{"formula": "a-InGaZnO₄ (low density, 5.53 g/cc)", "case": "Ga atom (bonded to 4 O; to 6 O without the defect; 2.09 Å from the defect) at an O vacancy (charge +2; the missing O was bonded to 2 Ga and 1 Zn; nearest metals Ga at 1.8 Å, Zn at 2.0 Å, Ga at 2.1 Å, Ga at 3.3 Å and Ga at 3.7 Å)", "xc": "LAK on r²SCAN geometries", "remark": "such values missed their lab check; a learned potential made the glass", "C_Q(⁷¹Ga) [MHz]": 19.9}
{"formula": "gaseous HfHF⁺", "case": "doublet, cation of: fluorohydridohafnium", "xc": "ωB97X-D3(BJ)", "harmonic frequency 1 of 3 (lowest to highest) [cm^-1]": 489, "harmonic frequency 2 of 3 (lowest to highest) [cm^-1]": 753, "harmonic frequency 3 of 3 (lowest to highest) [cm^-1]": 1903}
{"formula": "In-Ga-Zn oxide (amorphous, 1:3:2 metal atomic ratio)", "case": "O atom (bonded to 1 In, 2 Ga and 1 Zn; 3.02 Å from the defect) at an O vacancy (charge +2; the missing O was bonded to 1 In and 2 Ga; nearest metals Ga at 2.2 Å, In at 2.6 Å, Ga at 3.0 Å, Zn at 3.4 Å and In at 3.5 Å)", "xc": "HSE06 on r²SCAN geometries", "remark": "such values missed their lab check; a learned potential made the glass; includes a lasting rearrangement of the glass", "¹⁷O NMR quadrupolar coupling parameter C_Q [MHz]": -2.87}
{"formula": "amorphous gallium zinc oxide with an atomic Ga:Zn ratio of 1:1", "case": "Ga atom (neighbours O at 1.84, 1.84 and 1.88 Å; nearest metal Zn at 2.80 Å; 4.36 Å from the defect) with the most spin in its sphere at an O vacancy holding one H (charge 0; as H on metal; the missing O was bonded to 1 Ga and 3 Zn; nearest metals Zn at 1.7 Å, Zn at 2.0 Å, Ga at 2.2 Å, Zn at 2.3 Å and Ga at 3.3 Å)", "xc": "HSE06 on r²SCAN geometries", "remark": "not checked against measurements; a learned potential made the glass; this method's Ga and In couplings were 30 to 70% too small in two measured radicals; the isotropic part lacks core polarization; this form is never the stable one in HSE06", "isotropic ⁶⁹Ga hyperfine interaction A_iso [MHz]": 2104, "⁶⁹Ga hyperfine tensor principal component with the smallest absolute value [MHz]": 2024, "intermediate-magnitude ⁶⁹Ga A-tensor principal component [MHz]": 2026, "principal ⁶⁹Ga HFCC (largest in magnitude) [MHz]": 2262}
{"formula": "gas-phase dissociative electron attachment e⁻ + ZnMe(SiH3) → ZnMe⁻ + SiH3", "xc": "PBE0-D3(BJ)//ωB97X-D3(BJ)", "remark": "not checked against measurements", "thermochemical threshold Eth(0 K) [eV]": 2.14}
{"formula": "amorphous gallium zinc oxide with an atomic Ga:Zn ratio of 2:1", "case": "O atom (neighbours Zn at 1.95 Å (which has 4 O), Zn at 1.98 Å (4 O), Zn at 2.09 Å (3 O), Zn at 2.09 Å (5 O); 2.67 Å from the defect) at interstitial H (charge -1; as H on metal; nearest metals Zn at 1.7 Å, Zn at 1.8 Å, Zn at 1.9 Å, Ga at 3.1 Å and Ga at 3.5 Å)", "xc": "r2SCAN", "remark": "not checked against measurements; a learned potential made the glass; usually not the lowest form at this charge; includes a lasting rearrangement of the glass; without the cell's charged background, about 0.2 eV higher per unit of positive charge; with the core hole its sign may differ", "O 1s BE shift (initial state only) vs. mean O BE of the defect-free film [eV]": -0.67, "initial-state O 1s core-level binding energy shift relative to the same atom in the defect-free structure [eV]": 0.56}
{"formula": "interstitial H in amorphous Sn-Zn oxide (Sn:Zn = 1:2)", "case": "charge -1, as a hydroxyl whose O is bonded to Zn at 1.94 Å, Zn at 1.98 Å, with the next O 1.82 Å from H", "xc": "r2SCAN", "remark": "a learned potential made the glass; this method's wavenumbers just missed their lab check", "harmonic vibrational frequency of the O-H stretch [cm^-1]": 3452, "bond length d(O-H) [angstrom]": 0.978, "net Bader charge of H [e]": 0.59}
{"formula": "fcc Ir Σ9 (111)/(1̄1̄5) [11̄0] asymmetric tilt GB", "xc": "r2SCAN", "remark": "not checked against measurements", "work of separation, W_sep [J m⁻²]": 4.22}
{"formula": "Si", "sg": "Fd-3m", "case": "ordered alloy with Ge on 1 of 32 Si sites, neutral Si31Ge cell of symmetry I-43m, in tension along [111], other stresses relaxed", "xc": "RPBE", "remark": "not checked against measurements; earlier instabilities weren't tested", "ideal tensile strength σ_ideal at the first Cauchy stress maximum [GPa]": 18.1, "engineering tensile strain at peak stress [%]": 17.5, "Δσ_ideal/σ_ideal(pure host) [%]": -1.4}
{"formula": "atomic nitrogen on Mo(110)", "case": "the most weakly bound atom of an adsorbed layer of 5.3 N atoms/nm² (3 per cell), with the others left on the surface, most stable site", "xc": "rev-vdW-DF2", "height of N relative to the top atomic plane of the clean surface [angstrom]": 1.22, "distance between N and the closest Mo atom [angstrom]": 1.93, "nearest-neighbor N–N distance between this atom and the rest of the layer [angstrom]": 3.38, "q_Bader(N) [e]": -1.17}
{"formula": "Mo(NH₂)F* → Mo(NH₂)* + F* on the Mo/N-terminated β-Mo₂N(001) surface", "xc": "r²SCAN+rVV10//rev-vdW-DF2", "remark": "this method puts whole depositions too far uphill", "energy change of the surface reaction, each species adsorbed on its own [eV]": 0.72}
{"formula": "alpha-quartz SiO2", "sg": "P3221", "case": "F on O's site next to Mg on Si's site, charge -1, atom: F with 1 Si at 1.61 Å and 1 Mg at 2.04 Å, part of the defect", "xc": "HSE06 ΔSCF on r²SCAN geometries", "remark": "such values missed their lab check, which had only other elements", "ΔEB(F 1s) relative to F_O (q = +1) [eV]": -3.31}
{"formula": "gas-phase ion-pair formation e⁻ + HNEtMe → C2H5⁻ + NHMe⁺ (rearranged) + e⁻", "case": "parent molecule: ethylmethylamine", "xc": "CCSD(T)//ωB97X-D3(BJ)", "remark": "not checked against measurements", "thermochemical threshold Eth(0 K) [eV]": 9.63}
{"formula": "an isolated pair of neutral Mn and Ir atoms", "case": "lowest electronic state found, positive if the Ir end is positive", "xc": "scalar-relativistic r²SCAN", "μ at 0.7 Å separation [D]": -1.75, "μ at 0.8 Å separation [D]": -1.59, "μ at 0.9 Å separation [D]": -1.54, "μ at 1 Å separation [D]": -1.43, "μ at 1.1 Å separation [D]": -1.09, "μ at 1.2 Å separation [D]": 0.00}
{"formula": "amorphous HfO₂ surface with an F coverage of 6.7 nm⁻²", "case": "reaction Hf* + 4 F* + 3 HCl(g) → Hf vacancy + HfFCl3(g) + 3 HF(g) at a top Hf atom (originally bonded to 5 F and 1 O), 1.19 nm² cell", "xc": "RPBE//r²SCAN+rVV10", "remark": "r2SCAN+rVV10 missed its lab check on which materials etch; one patch of a glass that a learned potential made; the surface is metastable, as it has a lower form", "overall reaction energy per atom removed [eV]": 2.18}
{"formula": "bare CoSi₂(111) slab whose topmost trilayer is Si–Co–Si", "case": "O atom (bonded to C, and to Si of the surface; O-C 1.28 Å, O-surface Si 1.82 Å) of intact adsorbed W(CO)6, coverage 0.91 per nm²", "xc": "PBEsol ΔSCF on r²SCAN+rVV10 geometries", "remark": "its lab check passed, but had no case like this; partly dissociated, with a bond stretched by over 18%; at best metastable, as a reacted form is lower", "O 1s binding energy (referenced to the Fermi level, calibrated to one measured line) [eV]": 532.21}
{"formula": "amorphous Al₂O₃ with 7.2 OH groups/nm²", "case": "Si atom (bonded to 2 N and 2 C) of intact adsorbed SiMe2(NMe2)2, coverage 0.90 per nm²", "xc": "PBEsol ΔSCF on r²SCAN+rVV10 geometries", "remark": "its lab check passed, but had no case like this; one small patch, and a learned potential made the glass; the surface is metastable, as it has a lower form", "silicon 2p3/2 ionisation energy referred to the adsorbate-free surface's vacuum level after calibration against a single measured line [eV]": 106.82}
{"formula": "amorphous In-Zn oxide (In:Zn = 1:3)", "case": "O atom (bonded to 4 Zn at 1.93 to 2.01 Å), defect-free, quenched sample 2", "xc": "LAK on r²SCAN geometries", "remark": "such values missed their lab check; a learned potential made the glass", "¹⁷O NMR quadrupolar coupling parameter C_Q [MHz]": 2.03}
{"formula": "Al(CH₃)₃(ads) → Al(CH₃)₂(ads) + CH₃(ads) on RuAl(100) with Al termination", "xc": "RPBE//rev-vdW-DF2", "remark": "this method puts whole depositions too far uphill", "energy change of the surface reaction, each species adsorbed on its own [eV]": 0.24}
{"formula": "the aqueous cleavage of the Hf-N bond of Hf(NH2)3-NHHf(NH2)3 (a cluster model of a nitrogen-rich nitride of Hf) by HF2⁻", "case": "3 further explicit waters, etchant at 1 mol/L, a path on which the metal first binds the new group", "xc": "LC-ωPBE-D3(BJ)/SMD//B3LYP-D4", "remark": "this method missed its lab check; the metal has fewer neighbors than in many solids, so may react far more easily than its film; the metal may hold too few waters; ωB97M-V's barriers on metals are below measured ones; forms with a further bridge, which can be much lower, were left out", "Gibbs free energy barrier at 25 °C (largest rise from the reactants or any preceding minimum) [kJ mol⁻¹]": 47.3, "log10 of the Eyring rate constant per bond (s⁻¹) at 25 °C and 1 M etchant": 4.5}
{"formula": "Si(CH3)3(N(C(CH3)(NCH(CH3)2))(CH(CH3)2)) adsorbed on Co(0001)", "xc": "detailed balance with unit sticking on optB88-vdW//rev-vdW-DF2", "remark": "the same calculation in rev-vdW-DF2 missed its lab check on binding energies", "log10 of the thermal desorption rate constant k_des in s⁻¹ at 200 °C": 5.8, "log10 of the thermal desorption rate constant k_des in s⁻¹ at 300 °C": 8.0, "log10 of the thermal desorption rate constant k_des in s⁻¹ at 400 °C": 9.4}
{"formula": "gaseous ZrF4(py)", "case": "name: tetrafluoro(pyridine)zirconium", "xc": "ωB97M-V//ωB97X-D3(BJ)", "C 2p component of the MO hosting the attached electron after geometry relaxation of the anion [%]": 72, "N 2p component of the MO hosting the attached electron after geometry relaxation of the anion [%]": 20, "Zr 4d component of the MO hosting the attached electron after geometry relaxation of the anion [%]": 4, "r.m.s. radius of the attached electron's orbital in the geometry-optimised anion [angstrom]": 2.1}
{"formula": "Lu-substituted GaN in the rocksalt structure (Lu cation-site fraction 16.7%)", "case": "stress-free, one quasi-random Ga40Lu8N48 cell", "xc": "LDA", "remark": "the same calculation in r2SCAN+rVV10 missed its lab check", "energy above the wurtzite phase [meV per formula unit]": 610.4}
{"formula": "Zr₂Si", "sg": "I4/mcm, No. 140", "case": "jump of one matrix zirconium atom into an adjacent vacant zirconium site, 3.17 Å jump with fractional vector 0.18, 0.18, -0.5", "xc": "r²SCAN + a wind-force scattering model", "remark": "this method missed its lab check; not relaxed in its magnetic state; its sign is often wrong in transition metals", "wind effective valence times resistivity, K, with the current parallel to the atomic jump (negative sign for a wind force along the electron flow) [μΩ cm]": 414, "electromigration wind coefficient K, ρ × Z*_wind, with j ∥ c (negative = force in the direction of electron flow) [μΩ cm]": 261, "electron-wind parameter K, effective wind charge number multiplied by resistivity, current in the basal plane perpendicular to c (negative sign: push along the electron flow) [μΩ cm]": 775}